Computed values

crystal & space group & system & method & remark & result & measured \\
\hline
BiAuTe$_2$ & R$\bar{3}$m & - & PBEsol & doubtful & mean electronic relative permittivity 14.51; long-wavelength refractive index (mean over directions) 3.808 & - \\
ordered Rb$_2$Se$_{0.5}$Te$_{0.5}$ & R$\bar{3}$m & -3.6% biaxial strain in the (11-20) plane & LDA & - & mean electronic relative permittivity 3.572; long-wavelength refractive index (mean over directions) 1.890 & - \\
TlZrS$_2$Cl & P2$_1$/m & - & PBEsol & doubtful & mean electronic relative permittivity 7.628; long-wavelength refractive index (mean over directions) 2.762 & - \\
rock-salt BaO & - & at 4 GPa & r2SCAN & - & mean electronic relative permittivity 3.921; long-wavelength refractive index (mean over directions) 1.980; birefringence (extraordinary less ordinary index) 0.000 & BaO (Fm-3m) at ambient pressure: electronic permittivity 3.9 (from n squared), refractive index 1.98 (at 589 nm, made by fusion) \\
Ca$_4$Bi$_2$O & I4/mmm & - & PBEsol & doubtful & mean electronic relative permittivity 10.59; long-wavelength refractive index (mean over directions) 3.255 & - \\
CdHgC$_4$N$_4$SeS$_3$ & P1 & - & r2SCAN & - & mean electronic relative permittivity 3.450; long-wavelength refractive index (mean over directions) 1.857 & - \\
Ga$_2$SeS$_2$ & Imm2 & - & PBEsol & doubtful & mean electronic relative permittivity 7.032; long-wavelength refractive index (mean over directions) 2.652 & - \\
LiSr$_2$CuO$_4$ & P4/mmm & on the lattice of LiSr2AgO4 & r2SCAN & doubtful & mean electronic relative permittivity 4.538; long-wavelength refractive index (mean over directions) 2.130 & - \\